{"compound": "OsK₂O₂Cl₄", "space_group": "I4/mmm, tetragonal", "system": "(101)-oriented surface, 5.4 Å thick layer", "method": "DFT-r2SCAN", "calculated minimum vertical band gap [eV]": 2.017}
{"compound": "ZnAg₂Sr", "space_group": "R3m, rhombohedral", "system": "(112̄0)-oriented surface, 6.8 Å thick layer", "method": "DFT (LDA)", "remark": "doubtful: the cells may differ in a second way, such as a distortion that only some of them made, so their differences needn't come from the stated change", "average DOS within approximately ±0.2 eV of the Fermi level [states/eV per atom]": 0.491}
{"compound": "HfTaC2", "space_group": "P4/nmm", "system": "(100) surface, 6.4 Å film", "method": "DFT-r2SCAN", "average DOS within approximately ±0.2 eV of the Fermi level [states/eV per atom]": 0.420}
{"compound": "WTa₈", "space_group": "I4/mmm, tetragonal", "method": "DFT-PBEsol", "average DOS within approximately ±0.4 eV of the Fermi level [states/eV per atom]": 1.181}
{"compound": "MnCrNb₂", "space_group": "Fm3̄m, cubic", "system": "neutral Mn vacancy, 32-atom supercell", "method": "DFT-r2SCAN", "average DOS within approximately ±0.4 eV of the Fermi level [states/eV per atom]": 0.858}
{"compound": "LaHCl₂", "space_group": "P6₃/mmc, hexagonal", "system": "neutral La vacancy, 32-atom supercell", "method": "r²SCAN+D3(BJ)-ATM", "net spin magnetic moment per cell [μ_B]": 1, "largest on-site spin moment [μ_B]": 0.486}
{"compound": "CoRuScP₂", "space_group": "I4̄m2, tetragonal", "system": "(100)-oriented surface, 7.6 Å thick layer", "method": "DFT-HSE06", "remark": "doubtful: it includes the strain energy of another functional's geometry", "surface energy γ [J/m²]": 2.1}
{"compound": "Ga₂CuTi₆", "space_group": "P6̄2m, hexagonal", "system": "(101̄0)-oriented surface, 18.8 Å thick layer", "method": "DFT-HSE06", "average DOS within approximately ±0.2 eV of the Fermi level [states/eV per atom]": 0.725}
{"compound": "Ti₃Hf₂Ge₄", "space_group": "P2₁/c, monoclinic", "system": "(010)-oriented surface, 6.8 Å thick layer", "method": "DFT-HSE06", "remark": "doubtful: it includes the strain energy of another functional's geometry", "surface energy γ [J/m²]": 2.2}
{"compound": "NbTa₂Zn₃F₁₈", "space_group": "Immm, orthorhombic", "method": "DFT-r2SCAN", "remark": "doubtful: the cell and its end members may not have kept one structure", "energy relative to the composition-weighted average of ZnNbF₆ and ZnTaF₆ in their Fm3̄m forms [meV/atom]": -7.474}
{"compound": "Ga₂Cu₄ZrSc", "space_group": "P6̄m2, hexagonal", "system": "neutral antisite Sc on the Ga sublattice, 32 atoms per supercell, pure elements as reference", "method": "MACE-MPA-0 (machine-learned potential)", "formation energy E_f [eV]": 1.3}
{"compound": "SnMnTl₂Cl₆", "space_group": "R3̄, rhombohedral", "method": "DFT-PBEsol", "remark": "not the ground state", "largest on-site spin moment [μ_B]": 4.371}